Compound & Space group & System & Method & Remark & Result \\
\hline
R3m InGaZnO4 with H substituted for 1% of the O atoms (4.9×10²⁰ cm⁻³) & - & layered host with Ga and Zn in separate planes, neutral periodic dopants, site surrounded by 1 Ga and 3 Zn, undoped r2SCAN lattice kept, no SOC & TASK on r²SCAN geometries & not checked against measurements & Fermi energy above the conduction band edge for jellium doping of the pure host to the same electron density 0.718 eV \\
α-cristobalite SiO2(101) with 4.9 single silanols per nm², after adding 2.5 HF per nm² & - & one impact of a neutral 25 eV Ar atom, incident along the normal, aimed at a point 0.1 Å from the highest Si atom, on a line that passes 0.65 Å from F 0.4 Å above the top and 0.10 Å from Si 1.1 Å below the top, slab at 0 K & PBEsol on r²SCAN geometries & not checked against measurements; a longer run might end differently; one trajectory, not a mean & E_final − E_initial (relaxed slab + outgoing species at rest vs. untouched slab + free projectile) 1.62 eV \\
aluminum vacancy near the interface of (0001)-oriented Al0.25Ga0.75N with Al2O3 & - & depth 4.1 Å in Al0.25Ga0.75N, interface 2 = N-polar (000-1) Al0.25Ga0.75N meeting Al2O3, 4 N nearest neighbours & TASK & one site in one model; a broken-symmetry spin state; the same calculation in HSE06 missed its lab check & Hubbard U of the defect level, U_eff, with q = 0 as the middle charge state 0.76 eV \\
the gas-phase dissociative ionization e⁻ + AcOtBu → (CH3)3COCO + CH3⁺ + 2 e⁻ & - & parent molecule: tert-butyl acetate & CCSD(T)//ωB97X-D3(BJ) & - & thermochemical reaction threshold ΔE(0 K) 13.73 eV \\
ferroelectric Pca2_1 Hf0.5Zr0.5O2(111) film sandwiched between Ru(0001) electrodes under short-circuit conditions & - & 6 cation planes thick, ordered alloy, hcp Ru strained to fit the film, abrupt single-domain model, polarization counted from cubic fluorite, with Al in place of the metal of the electrode's first plane at its top interface, polarized away from the top interface, at the interface that the polarization points away from & r²SCAN+rVV10 & not checked against measurements & areal number density of film Zr to electrode Al contacts 13.3 per nm²; shortest distance from a film zirconium atom to an electrode aluminum atom 3.06 Å; mean contact distance between the film's zirconium and the electrode's aluminum atoms 3.28 Å \\
a-InZnO (In:Zn = 1:5) & - & O atom (bonded to 2 In and 3 Zn; 3.83 Å from the defect) at interstitial H (charge -1; as a hydroxyl; nearest metals Zn at 2.3 Å, Zn at 2.3 Å, Zn at 2.6 Å, In at 2.6 Å and In at 2.6 Å) & HSE06 on r²SCAN geometries & such values missed their lab check; a learned potential made the glass; metals trap two of the electrons, and in HSE06 such forms are almost never as stable as charge +1 & NQCC C_Q for ¹⁷O 2.35 MHz \\
short-circuited capacitor of orthorhombic Pca2_1 Hf0.5Zr0.5O2(001) with ZrN(001) electrodes & - & N = 8 cation planes, ordered alloy, strained rock-salt ZrN fitted to the film, atomically sharp single-domain model, polarization referenced to cubic fluorite, plane index rising from the interface P points away from & r²SCAN+rVV10 & not checked against measurements & plane-resolved DOS at E = EF in cation plane no. 7 0.021 per eV per cation; plane-resolved DOS at E = EF in cation plane no. 8 0.11 per eV per cation \\
SiH4_ad on the CoSi(100) facet terminated by both Co and Si and already bearing PF3 at a surface density of 4.3 nm⁻² & - & 1.17 nm² surface supercell & rev-vdW-DF2 & - & net QTAIM charge on the adsorbate 0.07 e; work function shift upon adsorption -0.07 eV; highest harmonic vibrational frequency of the adsorbate 2169 cm⁻¹ \\
Cu thermal ALD on the Cu(111) surface with alternating Cu(dmap)2 and Si2H6 pulses, Cu(dmap)2 first & - & doses: 10 Pa for 2 s then 100 Pa for 10 s, with 5 s purges, dmap: 1-dimethylamino-2-propoxide & a mean-field microkinetic model on RPBE//rev-vdW-DF2 (worse than guessing on published processes) & this model missed its lab check; depends on steps whose barriers are unknown; deposition by the precursor itself is probably false at low temperatures; the precursor already loosens a ligand as it lands; the model has no sink for the precursor's carbon, so any that stays limits growth; no growth of Cu, with solid Si favoured; that may be false, as this functional puts deposition too far uphill & net Cu atom uptake per ALD cycle at 300 °C 0.00 atoms/nm²; net Cu atom uptake per ALD cycle at 400 °C 0.00 atoms/nm² \\
zinc-blende GeSi & F-43m & interstitial Au, ordered model, charge +1, no free-carrier scattering, 1e20 defects/cm³ & r²SCAN + T-matrix and Boltzmann transport & this method missed its lab check on dopants that give free carriers; may not be converged in the phonon mesh; the real, disordered material conducts heat much less well; rough, as an atom is too loosely held to be harmonic & lattice contribution to thermal conductivity at room temperature including boundary scattering with Lb = 20 nm 6.82 W/(m K); lattice contribution to thermal conductivity at room temperature including boundary scattering with Lb = 100 nm 11.9 W/(m K); lattice contribution to thermal conductivity at room temperature including boundary scattering with Lb = 1000 nm 16.8 W/(m K) \\
C on Si's site near the interface of nitrided SiO2 on the polar faces of 4H-SiC & - & nitrided SiO2/4H-SiC(000-1) interface 2 (C face), 1.9 Å into the a-SiO2, site coordinated by 4 O & TASK & one site in one model; one charge is only metastable; the same calculation in HSE06 missed its lab check & E(+2/+1) − EV in terms of the 4H-SiC valence band edge -0.08 eV \\
reaction Ti(CH3CH(CH3)O)4* → Ti(CH3CH(CH3)O)3(CH3C(CH3)O)* + H* on Si-terminated C54-TiSi2(111) precovered with 7.7 CH3 per nm² & - & 1.82 nm² surface supercell & rev-vdW-DF2 & the surface itself rearranges; a lower path may have been missed & TS C···H distance (bond cleavage) 2.29 Å; rigid-slab imaginary frequency at the first-order saddle point, given as a positive number 71 cm⁻¹; net QTAIM charge on the adsorbate in the transition state -0.37 e; zero-point energy contribution to the forward activation barrier -0.20 eV \\
ordered Hf0.5Zr0.5O2 & Pc & oxygen divacancy (VO–VO), O sites coordinated by 2 Hf + 2 Zr (mean bond 2.19 Å) and by 2 Hf + 2 Zr (mean bond 2.19 Å), magnetic moment 1 μB for q = -1 and 0 μB for q = -2, q = -2 in its metastable geometry & HSE06 & one charge is never the lowest (negative U); such energies were too low in their lab check & Franck-Condon photoionization energy for electron release from charge -2 1.14 eV \\
cubic trinickel silicide & Pm-3m & phosphorus at an interstitial site (P_{i}), at 1 bar P2, assuming no compound formation & PBEsol on rescaled r²SCAN geometries & not checked against measurements; the small cell strains the interstitial, raising its energy & log₁₀ solubility of P (P/host atomic ratio) at 100 °C -27.4; log₁₀ solubility of P (P/host atomic ratio) at 400 °C -17.1; log₁₀ solubility of P (P/host atomic ratio) at 800 °C -12.2 \\
cubic yttrium sesquioxide & Ia-3 & aluminum–hydrogen complex (Al_{Y}–H_{i}), charge 0, spin 1/2, on the Y site with 6 O at a mean 2.28 Å, about C1 symmetry, nucleus: Y with 6 O at 2.20 to 2.46 Å, 3.97 Å from the atom with the most spin & PBEsol on HSE06 geometries & this charge is never the stable one; the isotropic part lacks core polarization & isotropic part of the ⁸⁹Y hyperfine tensor -18.3 MHz; Y-89 axial HFCC b (A∥ = a_iso + 2b) -2.49 MHz \\
hexagonal cadmium monosulfide & - & sulfur-site bismuth (BiS) & r²SCAN+rVV10 with HSE06 band edges & spin-orbit coupling matters here, and is left out; an unsure finite-size correction; this method missed its lab check & (+1/+3) CTL above the VBM 0.51 eV; (+1/+3) CTL below the CBM 1.72 eV \\
anatase titanium(IV) oxide & - & oxygen-site nitrogen (NO), total magnetic moment 0 μB for q = +7 and 1 μB for q = +6 & HSE06 & it has rearranged away from the named sites; the same atoms are lower as another defect; one charge is never the lowest (negative U); an unsure charge correction & ΔQ in the one-dimensional configuration coordinate diagram (+7/+6) 4.51 amu^½ Å; maximum ionic displacement between the +7 and +6 charge states 0.60 Å \\
tetragonal elemental tantalum & P42/mnm & silver at an interstitial site (Ag_{i}) & r²SCAN & - & Ag Bader charge -1.14 e; Ag magnetic moment 0 μ_B; V_rel 22.3 Å^3; nearest Ag–Ta separation 2.43 Å \\
ZrN & Fm-3m & Ir migration by the vacancy mechanism, on N's site, paired with a vacancy of N, rich limits set by the pure elements or spontaneous vacancies, ignoring other compounds & r²SCAN & this method missed its lab check; diffusion in real samples may be far faster & activation energy of diffusion with equilibrium vacancies, Zr-rich 3.35 eV; activation energy of diffusion with equilibrium vacancies, N-rich 5.57 eV \\
Se_N substitutional at an N dangling-bond site with two Al and one Ga neighbour, near a Si3N4/polar-face Al0.25Ga0.75N interface & - & 1.0 Å deep in Al0.25Ga0.75N, interface 2, N-face (000-1) Al0.25Ga0.75N/Si3N4 & HSE06 & one site in one model; the carrier is trapped on other atoms nearby; its depth differs with its charge; this method missed its lab check & ε(+2/+1) − E_VBM, Al0.25Ga0.75N 0.98 eV \\
ligand redistribution ReF6(g) + AlCl3(g) → ReClF5(g) + AlCl2F(g) & - & - & ωB97M-V//ωB97X-D3(BJ) & not checked against measurements; strong spin-orbit coupling is left out & reaction enthalpy ΔHr (298 K) -11.8 kJ/mol; Gibbs free energy of the products relative to the reactants at 100 °C and 1 bar -18.2 kJ/mol; Gibbs free energy of the products relative to the reactants at 200 °C and 1 bar -19.8 kJ/mol; Gibbs free energy of the products relative to the reactants at 300 °C and 1 bar -21.3 kJ/mol; Gibbs free energy of the products relative to the reactants at 400 °C and 1 bar -22.8 kJ/mol \\
Ta3N5 glass & - & reaction Ta-N + NH3 → Ta-NH2 + H-N of one molecule with one Ta-N bond, at one 2.2 Å bond picked for a low transition state and for a low product, with the attacked Ta bonded to 6 N, and the leaving N to 3 Ta at angles of 94° and 172° to the bond, at the transition state & r²SCAN+rVV10 & a learned potential made the glass; other bonds change too; the attacked bond doesn't fully break & atoms-in-molecules (AIM) charge on the Ta undergoing attack 2.60 e; Bader charge of the leaving nitrogen -1.50 e; Bader charge on the N atom of the molecule -1.38 e; transferred-H Bader charge 0.47 e \\
1,5-cyclooctadiene* → cyclo[CH2CH2CHCHCH2CHCHCH]* + H* over Ir(100) & - & cod: 1,5-cyclooctadiene & rev-vdW-DF2 & this method missed its lab check & energy barrier for the surface reaction from the adsorbed initial state 0.35 eV; transition-state level on the energy profile, with the gas-phase reactant as zero -2.48 eV \\
3C-gallium monophosphide & - & cadmium–cadmium complex (CdGa–CdGa), charge -1, spin 1/2, about C2v symmetry, nucleus: Ga with 4 P at 2.33 to 2.37 Å, 4.48 Å from the atom with the most spin, mean of 4 alike & DD-PBE0 on HSE06 geometries & the isotropic part lacks core polarization & ⁶⁹Ga isotropic hyperfine coupling -17.6 MHz; b(⁶⁹Ga) (axial hf term, A∥ = a + 2b) -0.52 MHz \\